{"formula": "Al7Ga8Mg7MnO32Sc", "sg": "P1", "case": "element: Mn", "xc": "DFT (r2SCAN)", "Mn EFG Vzz [10²¹ V/m²]": -1.10, "ηQ(Mn)": 0.39, "CQ(⁵⁵Mn) [MHz]": 8.76, "highest ⁵⁵Mn NQR frequency [MHz]": 2.56}